Calculated properties

| compound | symmetry | system | functional | remark | ΔHf [eV per atom] |
|---|---|---|---|---|---|
| monoclinic NbTaO5 | Pm | - | SevenNet-l3i5 (machine-learned potential) | - | -2.7 |
| cubic ordered Zn0.25Hg0.75Se | P-43m | - | DFT-PBEsol | - | -0.3 |
| hexagonal PdLi2 | P6/mmm | - | PET-OMat-S (machine-learned potential) | - | -0.4 |
| rhombohedral Hg2AsI | R-3m | - | DFT-PBE | - | 0.0 |
| monoclinic Sn3Si4C5Ge2 | Cm | - | DFT-PBEsol | - | 0.4 |
| BiSbSe3 | - | 2D sheet | PBE+D3(BJ) | - | -0.3 |
| cubic Cd2RhV | Fm-3m | - | DFT-PBEsol | doubtful | 0.2 |
| tetragonal In3PAs2 | I-4m2 | - | MACE-MPA-0 (machine-learned potential) | - | -0.2 |
| MoSe2 (molybdenum(IV) selenide) | - | 2D sheet | DFT-PBEsol | - | -0.7 |
| Fe2CoNi | I-4m2 | - | DFT-PBEsol | - | 0.0 |
| trigonal VSiC2 | P3m1 | - | PET-OMat-S (machine-learned potential) | - | 0.0 |
| rhombohedral GaYO3 | R32 | - | DFT-PBE | - | -2.5 |